{"compound": "a-InGaO (In:Ga = 1:5)", "system": "Ga atom (with a share of the trapped electrons; neighbours O at 1.84, 1.90 and 1.94 Å; nearest metal Ga at 2.42 Å; 1.64 Å from the defect) at an O vacancy (charge 0; the missing O was bonded to 3 Ga; nearest metals Ga at 1.5 Å, Ga at 1.6 Å, Ga at 2.3 Å, In at 3.5 Å and Ga at 3.7 Å)", "method": "LAK on r2SCAN geometries", "remark": "such values missed their lab check; a learned potential made the glass", "⁷¹Ga QCC (C_Q) [MHz]": -21.2, "quadrupolar asymmetry parameter η_Q": 0.71}